| crystal | system | theory | remark | ⁷¹Ga C_Q [MHz] | EFG asymmetry parameter η |
|---|---|---|---|---|---|
| a-InGaZnO$_4$ cooled at a rate of 3 × 10¹² K/s | Ga atom (bonded to 4 O; 2.27 Å from the defect) at interstitial H (charge -1; as a hydroxyl; nearest metals Ga at 2.3 Å, Zn at 2.4 Å, Zn at 2.5 Å, Zn at 2.6 Å and In at 2.6 Å) | r²SCAN | such values missed their lab check; a learned potential made the glass; it may ionize in a larger cell; metals trap two of the electrons, and in HSE06 such forms are almost never as stable as charge +1 | 15.2 | 0.78 |